- orthorhombic CdAg2GeS4(100) slab [#33]: DFT (r2SCAN) adsorption energy of whole H2 in r2SCAN -0.06 eV
- YNiSi3 [Cmmm], (131) surface: DFT (r2SCAN) adsorption energy of whole H2 in r2SCAN -0.46 eV
- TmAgTe2 [P-421m], (100) surface: DFT (r2SCAN) adsorption energy of whole H2 in r2SCAN -0.21 eV
- cubic Mg2Sc6O(111) slab [#225]: DFT (r2SCAN) adsorption energy of whole H2 in r2SCAN -0.21 eV
- tetragonal CuErSb2(102) slab [#129]: DFT (r2SCAN) adsorption energy of whole H2 in r2SCAN -0.19 eV
- tetragonal TiCaO3(001) slab: DFT (r2SCAN) adsorption energy of whole H2 in r2SCAN -0.20 eV
- tetragonal In8Mg4Sr(100) slab [#139]: DFT (r2SCAN) adsorption energy of whole H2 in r2SCAN -0.09 eV
- tetragonal ZnBeSi2As4(100) slab [#82]: DFT (r2SCAN) adsorption energy of whole H2 in r2SCAN -0.06 eV
- monoclinic Nb3ScO9(10-1) slab [#11]: DFT (r2SCAN) adsorption energy of whole H2 in r2SCAN -0.17 eV
- orthorhombic GaY2As(010) slab [#63]: DFT (r2SCAN) adsorption energy of whole H2 in r2SCAN -0.12 eV
- orthorhombic In3PTe3(110) slab [#31]: DFT (r2SCAN) adsorption energy of whole H2 in r2SCAN -0.05 eV
- Sc3Zr4N8 [P-1], (-212) surface: DFT (r2SCAN) adsorption energy of whole H2 in r2SCAN -0.13 eV
- ThCr2Si2-type Co2SrSi2(001) slab [#139]: DFT (r2SCAN) adsorption energy of whole H2 in r2SCAN -0.07 eV
- tetragonal InZnGeAs3(110) slab [#122]: DFT (r2SCAN) adsorption energy of whole H2 in r2SCAN -0.05 eV
- monoclinic Au2CdGeTe2Se2(101) slab [#5]: DFT (r2SCAN) adsorption energy of whole H2 in r2SCAN -0.08 eV
- tetragonal ZnCuAgGeTe4(110) slab [#82]: DFT (r2SCAN) adsorption energy of whole H2 in r2SCAN -0.17 eV
- tetragonal LaGeSi(105) slab [#109]: DFT (r2SCAN) adsorption energy of whole H2 in r2SCAN -0.15 eV
- monoclinic TaAlO4(001) slab [#12]: DFT (r2SCAN) adsorption energy of whole H2 in r2SCAN -0.06 eV
- tetragonal HgCuAgGeTe4(110) slab [#82]: DFT (r2SCAN) adsorption energy of whole H2 in r2SCAN -0.11 eV
- alpha-VSr2O4(001) slab [#139]: DFT (r2SCAN) adsorption energy of whole H2 in r2SCAN -0.09 eV
- orthorhombic Ti3ScN4(201) slab [#65]: DFT (r2SCAN) adsorption energy of whole H2 in r2SCAN -0.13 eV
- zincospiroffite (Zn2Te3O8), (111)-oriented surface: DFT (r2SCAN) adsorption energy of whole H2 in r2SCAN -0.11 eV
- A15 Ta3Sb(211) slab: DFT (r2SCAN) adsorption energy of whole H2 in r2SCAN -0.50 eV
- tetragonal Hf4MgN5(001) slab [#87]: DFT (r2SCAN) adsorption energy of whole H2 in r2SCAN -0.11 eV